First-principles data

[r2SCAN+rVV10] K₈OI₃Cl₃ (R3̄m): magnitude of CQ(I) = 109 MHz, highest-frequency I NQR line = 29.1 MHz, electric field gradient (EFG) Vzz at chlorine nuclei = 0.74 ×10²¹ V/m², (Vxx − Vyy)/Vzz at the Cl site = 0.99, magnitude of CQ(Cl) = 1.47 MHz, highest-frequency Cl NQR line = 0.845 MHz